first transition state in the aqueous cleavage of the Si-Si bond of SiH(SiH3)2-SiH3 (a cluster model of silicon) by HF with H3O⁺, 3 further explicit waters, etchant at 1 mol/L, its parts already together, associative path; at this point: Si-F forms and 4 H transfers / B3LYP-D4/C-PCM / Si–Si distance to the leaving group 2.345 Å / imaginary frequency (absolute value) 89 cm^-1 / incipient Si–F bond length 2.043 Å / angle θ between the incipient bond and the bond to the leaving group (LG) 82 °